## amorphous In-Ga-Zn oxide (In:Ga:Zn = 1:3:6), Ga atom (bonded to 4 O; 3.47 Å from the defect) at an O vacancy (charge 0; the missing O was bonded to 2 Ga and 2 Zn; nearest metals Ga at 1.5 Å, Zn at 1.6 Å, Zn at 2.3 Å, Ga at 2.7 Å and Ga at 3.5 Å)
LAK on r2SCAN geometries results
remark: such values missed their lab check; a learned potential made the glass
⁷¹Ga QCC (C_Q): -20.5 MHz

## rutile GeO2 (P42/mnm), O-site N paired with the O vacancy, charge 0, spin 1/2, about C2v symmetry, nucleus: O with 3 Ge at 1.87 to 1.93 Å, 3.99 Å from the atom with the most spin, mean of 4 alike
hybrid DFT (HSE06) results
remark: this charge is never the stable one
a_iso(¹⁷O): -23.3 MHz
anisotropic ¹⁷O hyperfine coupling constant b (A∥ = a + 2b): -1.92 MHz
¹⁷O NQCC: 7.80 MHz
quadrupole asymmetry parameter: 0.03
spin density integrated over the atom's Voronoi cell: 0.019 electrons
integrated s spin density inside the atomic PAW sphere: 0.003 electrons

## β2 phase of the otherwise clean InAs(001)-(2×4) surface, reaction CH3* → CH3(g) (desorption of a radical) at a surface In atom at the trench's edge, next to an unterminated As atom, 2.96 nm² supercell
r2SCAN+rVV10 results
length of the In-C bond before it breaks: 2.17 Å

## CH2C(CH2)NCHC adsorbed on silicon-terminated NiSi2(111) after deposition of 15.6 at./nm² of silicon, lateral cell area: 1.15 nm²
r2SCAN+rVV10//rev-vdW-DF2 results
remark: the same calculation in rev-vdW-DF2 missed its lab check on clean surfaces; the surface itself rearranges
formation energy relative to CH4(g), NH3(g) and H2(g): 7.44 eV
adsorption energy penalty vs. the clean surface (positive = weaker binding): 0.67 eV

## 4H-SiC (P63mc), Si-site Be, 4H polytype, charge -1, Cs symmetry, local vibrational mode: the 2nd highest of 3, mainly a stretch of C-Be, in a phonon gap
DFT (r2SCAN) results
remark: its lab check passed, but had no case like this
harmonic wavenumber ν̃: 705 cm^-1

## one additional C atom incorporated in an amorphous Ta36Si14N50 matrix, no ZPVE, mean of per-cell values
DFT (r2SCAN) results
remark: not checked against measurements; a cell of the glass isn't fully settled; the settled glass's own saddles weren't calculated, which makes the barrier unsure; a most stable site has a host atom moved to another place, and a lower one may have been missed; for H in metallic glasses such barriers are mostly above the measured ones; a learned potential made the glass
E_a for diffusion: 3.26 eV

## decomposition of adsorbed Rh(CH2CHCH2)(CO) to adsorbed Rh(CO) and adsorbed CH2CHCH2 on the Rh(100) surface
optB88-vdW//rev-vdW-DF2 results
remark: the same calculation in rev-vdW-DF2 missed its lab check
barrier height from the adsorbed reactant to the transition state: 0.19 eV

## CH3O/CoSi2(110), Co/Si-terminated surface, lateral cell area: 1.21 nm²
rev-vdW-DF2 results
remark: the surface itself rearranges; at best metastable in rev-vdW-DF2; lies above a mixture of thinner and denser layers in rev-vdW-DF2
WF at 11.5 per nm²: 2.85 eV
q_Bader per adsorbate (average, 11.5 nm⁻²): -0.80 e

## gas-phase abstraction Rh(EtCp)(cod) + H → Rh(cyclo[C(CHCH3)CHCHCHCH])(cod) + H2, cod: 1,5-cyclooctadiene
PW6B95-D3(BJ)//ωB97X-D3(BJ) results
remark: the same calculation in ωB97M-V missed its lab check on transition metals' reaction enthalpies
298 K reaction enthalpy: -70.2 kJ/mol

## diamond (C), Ni substitutional, charge +1, spin 1/2, about C2v symmetry, nucleus: C with 4 C at 1.53 to 1.55 Å, 3.84 Å from the atom with the most spin, mean of 4 alike
PBEsol on HSE06 geometries results
¹³C isotropic hyperfine parameter a_iso: 10.1 MHz
dipolar part of the ¹³C hyperfine interaction, (A∥ − A_iso)/2: 2.03 MHz
spin density integrated over the atom's Voronoi cell: 0.014 electrons

## F at a subsurface interstitial site of the Ni/Si-terminated NiSi(010) surface, with b < a < c, 5.2 F/nm² adsorbed layer (3 per cell), its most weakly bound atom at the lowest-energy site 2.15–4.3 Å deep, the rest of the layer staying on the surface
rev-vdW-DF2 results
maximum host-atom displacement induced by all F atoms in the cell: 1.06 Å
total strain energy of the substrate in the simulation cell, arising from all its F atoms: 3.20 eV

## bixbyite In2O3 (Ia-3), N in an interstitial position, net spin moment: 1 μB for charge +4, 0 μB for charge +3, metastable defect configuration for charge +3
DFT (r2SCAN) results
remark: the same atoms are lower as another defect; one charge would lose its carrier to a band; the host also self-traps holes; such energies were too low in their lab check
vertical excitation energy from the VBM to the defect level, initial charge state +4: 1.14 eV

## SiO2(101) (α-cristobalite, 4.9 single silanols/nm²), band of the Si-O stretch of OH bonded to Si (mixed with the bend of OH bonded to Si; motion of the slab's own bonds; the lower in wavenumber of 2 such; one mode per cell) at the reacting site after the step O-SiMe3* + BCl3 → O-BCl2* + SiMe3Cl (earlier: SiMe3(NMe2) binds at O-H and loses NMe2 as HNMe2), A_cell = 1.6 nm²
r2SCAN+rVV10 results
remark: not checked against measurements; the product may have lower forms
IR band intensity per simulation cell (electric field along the surface normal): 13 km/mol

## Si, Sn substitutional paired with Ni in an interstitial position, charge +1, spin 1/2, about Cs symmetry, nucleus: Si with 4 Si at 2.34 to 2.36 Å, 4.57 Å from the atom with the most spin, mean of 2 alike
DD-PBE0 on HSE06 geometries results
remark: sensitive to the k-mesh
spin density integrated over the atom's Voronoi cell: 0.020 electrons

## Ir(111) (clean surface), surface Ir atom (bonded to 9 Ir, and to N of the adsorbate; 0.1 Å above the adsorbate-free surface's top heavy atom; one of 2 alike) beside intact adsorbed Al(NMe2)3, surface coverage 0.98 nm⁻²
r2SCAN ΔSCF on r2SCAN+rVV10 geometries results
remark: its lab check passed, but had no case like this
E_B(Ir 4f7/2) (E_F = 0, calibrated to one experimental line): 60.68 eV
binding energy offset of the iridium 4f7/2 photoemission peak from the substrate's own peak: -0.13 eV
initial-state contribution to the substrate-referenced iridium 4f7/2 binding-energy shift: -0.23 eV
final-state term of ΔE_B(Ir 4f7/2) relative to the substrate peak: 0.10 eV

## Te segregant at the coincidence interface between Cu(111) and β-Si3N4(0001), one solute per 0.50 nm² of interface, lattice-matched at 9:1 surface cells with a 0° twist, mismatch strain of -0.3% and -0.3% taken up by Si3N4
DFT-PBEsol results
remark: not checked against measurements; an idealized interface, with no sites tried inside the Si3N4
segregation energy at the preferred site with respect to the substitutional position in bulk Cu (negative = exothermic): -0.88 eV

## gaseous IrH(GeH3)(acac)(CO)2, acac: acetylacetonate
ωB97X-D3(BJ) results
permanent dipole moment: 3.20 D

## Si vacancy with added 4 H near the interface of Si3N4 on Si(001), at a depth of 1.2 Å in the Si from interface 1
DFT (r2SCAN) results
remark: one site in one model; one charge is only metastable; the same calculation in HSE06 missed its lab check
E(+1/0) − E_V, with E_V of Si: -0.53 eV

## AlH2 adsorbed on the Al/Cu-terminated (001) surface of η2-CuAl, indexed with b < c < a
r2SCAN+rVV10//rev-vdW-DF2 results
remark: the same calculation in rev-vdW-DF2 missed its lab check
ΔE_f vs. Al(s) and H2(g): -0.52 eV

## interstitially incorporated O close to where the SiO2 film meets the 4H-SiC(1-100) substrate, 0.0 Å into the 4H-SiC from interface 2, bonded to 1 C + 1 Si at charge +1, bonded to 2 Si at charge -2, Fermi level at the VBM of 4H-SiC, against O2 molecules
DFT (r2SCAN) results
remark: one site in one model; not checked against measurements
E_form(q = +1): -0.51 eV
E_form(q = 0): -0.68 eV

## aminated m-HfO2(001) (3.8 μ-NH2 nm⁻², 3.8 μ-OH nm⁻²), F atom (in F2N; bonded to N; F-N 1.39 Å) of reacted NF3 (split into F2N (on N) and F (on Hf)), surface coverage 0.95 nm⁻²
r2SCAN+rVV10 results
remark: the surface is metastable, as it has a lower form; other products may be lower
height above the topmost non-hydrogen atom of the adsorbate-free surface: 1.8 Å

## R3m InGaZnO4 with 11.1% of the In atoms replaced by Re (1.4×10²¹ cm⁻³), crystal with separate Ga and Zn layers, neutral dopants in a periodic supercell, undoped r2SCAN lattice parameters, without SOC
LAK on r2SCAN geometries results
remark: not checked against measurements; one dopant per cell can't show mixed charge states
ratio of free-electron concentration to dopant concentration: 1

## dangling bond of Si3≡Si• type near the Si(001)/SiO2 interface, 0.7 Å into the Si from interface 2, total charge 0, reaction: Si• + H2 → Si-H + H
RPBE results
remark: one path at one site in one model; an end point may not be fully relaxed; the same calculation in HSE06 missed its lab check
ΔE(∞), reactants and products each at infinite separation: 1.36 eV

## amorphous indium titanium oxide (In:Ti = 5:1 in atomic ratio) with interstitial hydrogen, sample #6 (155 atoms), Fermi level at the CBM, relative to ½H2
HISS results
remark: a learned potential made the glass; the activation energy is too high, to judge by measurements on In-Ga-Zn oxides
formation plus migration energy for long-range diffusion, from the lowest-energy site, charge state +1: 0.56 eV